Computed values

- AlTaO$_{4}$ (space group Pbcn, #60), ε = +2% along [010], all other strain components zero: DFT (PBEsol) mean electron effective mass 0.87 electron masses
- Si$_{3}$CO$_{8}$ (space group C2, #5), +1.5% biaxial (001) strain at constant perpendicular cell length: PBE+D3 mean electron effective mass 0.70 electron masses
- Al$_{2}$AsSb (space group R3m, #160): revPBE+D3(BJ) mean electron effective mass 0.12 electron masses
- GaBNP (space group P$\bar{6}$m2, #187), +1% isotropic strain within the (0001) plane: PBE+D3(BJ) mean electron effective mass 0.23 electron masses
- Sn$_{3}$ZnO$_{4}$ (space group P$\bar{1}$, #2): r²SCAN+D3(BJ)-ATM mean electron effective mass 0.45 electron masses
- Y2CdSe4 (space group P3m1), at 0.5 GPa: DFT (PBEsol) mean electron effective mass 0.77 electron masses
- MnTiO$_{4}$ (space group Cmmm, #65), +2.4% isotropic strain within the (100) plane: DFT-LDA (remark: doubtful: the gap is so narrow that the bands may be inverted) mean electron effective mass 0.67 electron masses
- CdMgSSe (space group P3m1, #156), uniaxial [1$\bar{1}$00] strain of +1.5%: DFT (PBE) mean electron effective mass 0.16 electron masses
- Cd$_{5}$S$_{3}$Se$_{2}$ (space group R3m, #160), pressure: 8 GPa: DFT (PBEsol) mean electron effective mass 0.10 electron masses
- InGaSSe (space group R3m, #160), uniaxial [11$\bar{2}$0] strain of -3%: PBE+D3(BJ) mean electron effective mass 0.13 electron masses
- zinc-blende CdTe (space group F-43m), +2.4% uniaxial strain along [110], other dimensions held: GLLB-SC mean electron effective mass 0.08 electron masses [measured: unstrained CdTe (F-43m): electron mass 0.11 m_e (density-of-states)]
- NaLiS$_{2}$ (space group P6$_{3}$/mmc, #194), +0.75% isotropic strain within the (0001) plane: DFT-LDA mean electron effective mass 0.36 electron masses
- ScGaN2 (space group P3m1), +2% biaxial strain in the (11-20) plane: DFT (PBE) mean electron effective mass 0.20 electron masses
- MgCdSn2O6 (space group Pmn21), +1.5% biaxial strain in the (001) plane, other dimensions held: DFT (PBEsol) mean electron effective mass 0.20 electron masses
- Mg$_{3}$Zn$_{3}$S$_{5}$Se (space group P3m1, #156): DFT (PBEsol) (remark: doubtful: the gap is so narrow that the bands may be inverted) mean electron effective mass 0.27 electron masses
- Al$_{2}$TaNbS$_{8}$ (space group C2, #5), +1.5% isotropic strain within the (001) plane: DFT (PBEsol) mean electron effective mass 0.72 electron masses